Simulation summary

Compound, Symmetry, Theory, Result
YBi3, Pmm2, r2SCAN+rVV10, interband contribution to ε2 at 0.5 eV 31; interband contribution to ε2 at 0.75 eV 40; interband contribution to ε2 at 1 eV 44; interband contribution to ε2 at 1.25 eV 41; interband contribution to ε2 at 1.5 eV 33; interband contribution to ε2 at 2 eV 29
C15 Cr2Nb, Fd-3m, r2SCAN, interband contribution to ε2 at 3 eV 22; interband contribution to ε2 at 5 eV 13